Simulation summary

bare Ru(0001) versus bare amorphous HfO2, initial uptake of tricarbonyl(trimethylenemethane)ruthenium with no inhibitor, precursor at 10 Pa by transition-state theory on r2SCAN+rVV10 (no better than guessing on published processes) (remark: this method missed its lab check on sticking probabilities; first steps on ideal surfaces, not a film's selectivity; one patch of a glass that a learned potential made; the limits are for a further step that takes 1 s or no time; this approach missed its lab check on selectivity; uptake on Ru(0001) may be too high) → lower limit of the log₁₀ uptake-rate ratio, Ru(0001) to bare HfO₂, at 150 °C 0.0, lower limit of the log₁₀ uptake-rate ratio, Ru(0001) to bare HfO₂, at 250 °C 0.0, lower limit of the log₁₀ uptake-rate ratio, Ru(0001) to bare HfO₂, at 350 °C 0.1, upper limit of the common logarithm of the uptake rate on Ru(0001) relative to bare HfO₂ at 150 °C 2.4, upper limit of the common logarithm of the uptake rate on Ru(0001) relative to bare HfO₂ at 250 °C 5.6, upper limit of the common logarithm of the uptake rate on Ru(0001) relative to bare HfO₂ at 350 °C 6.6